{"compound": "Ta at the Σ9 (114)[1-10] symmetric tilt grain boundary in fcc Cu", "system": "substituting for Cu 0.6 Å from the boundary plane, one solute atom per 1.08 nm²", "method": "r2SCAN", "remark": "this method missed its lab check", "segregation energy from a substitutional site in bulk Cu (negative if bound) [eV]": 0.08}